| Compound | Symmetry | System | Theory | Remark | Result |
|---|---|---|---|---|---|
| monoclinic Sr3Pd7Al2 intermetallic | C2/m, No. 12 | neutral vacant Sr site (16-fold site), 36-site supercell, all Δμ = 0 relative to the elemental phases | DFT-PBEsol | doubtful | defect formation enthalpy ΔHf 2.21 eV |
| cinnabar-type cadmium(II) telluride | P3_121, No. 152 | Ni dopant on a Cd site, 1 of 12 replaced | DFT-PBEsol | doubtful: the moment doesn't fit the electron count, so bands are partly filled on this k-mesh | total spin moment per cell 1.111 Bohr magnetons; largest local magnetic moment (spin contribution) 0.658 Bohr magnetons |
| monoclinic LuH2O2Cl | P2_1/m, No. 11 | neutral vacant Lu site, 24-site supercell, all Δμ = 0 relative to the elemental phases | hybrid DFT (HSE06) | - | defect formation enthalpy ΔHf 14.52 eV |
| orthorhombic nickel copper oxide (NiCu3O6) | Cmmm, No. 65 | N dopant on an O site (4-fold site), 1 of 18 replaced | hybrid DFT (HSE06) | doubtful: it includes the strain energy of another functional's geometry | ΔE_sub 4.62 eV |
| L12 FePd3 | - | Na dopant on a Pd site, 1 of 24 replaced | optPBE-vdW | doubtful: it includes the strain energy of another functional's geometry | ΔE_sub 0.74 eV |
| tetragonal yttrium cobalt silicide (YCo2Si2) | I4/mmm, No. 139 | (100) face, film thickness 3.8 Å | DFT (r2SCAN) | - | work function φ 4.22 eV |
| orthorhombic In2CrTeO8(010) | Cmmm, No. 65 | film thickness 10.3 Å | hybrid DFT (HSE06) | - | net magnetization 0.17 μB per atom |
| trigonal NbW2S3Se3 | P3m1, No. 156 | neutral vacant S site (site 3 of 3), 36-site supercell, all Δμ = 0 relative to the elemental phases | MS-B86bl | doubtful: it includes the strain energy of another functional's geometry | defect formation enthalpy ΔHf 3.26 eV |
| PdAgSn2 | - | (11-20) film, about 10 Å thick | DFT-PBEsol | - | calculated band gap 0.00 eV |
| orthorhombic Ru4Ni intermetallic | Immm, No. 71 | - | r2SCAN+rVV10 | - | formation energy per atom 0.12 eV atom⁻¹ |
| monoclinic In4Al4P3As5 | Cm, No. 8 | neutral As antisite on the Al site (next to 2 As and 2 P), 32-site supercell, all Δμ = 0 relative to the elemental phases | MS0 | doubtful: it includes the strain energy of another functional's geometry | defect formation enthalpy ΔHf 2.84 eV |
| chalcopyrite GaAlAs2(110) | - | film thickness 18.0 Å | DFT (LDA) | - | electron affinity (EA) 4.27 eV |
| orthorhombic WPd4Au intermetallic | Pmmm, No. 47 | (110) face, film thickness 4.5 Å | HSE12 | - | work function φ 4.96 eV |
| monoclinic HfSeTe | Pm, No. 6 | 2D sheet, 2 layers thick | r2SCAN+D3(BJ) | - | energy of cleavage 0.33 J/m^2 |
| tetragonal sodium cadmium gallium oxide (NaCd2GaO4) | I-42m, No. 121 | - | DFT (r2SCAN) | - | unit-cell parameter a 5.215 Å; cell length c 8.540 Å |
| orthorhombic Ni5In intermetallic | Cmmm, No. 65 | (100) face, film thickness 7.3 Å | AM05 | - | net magnetization 0.26 μB per atom |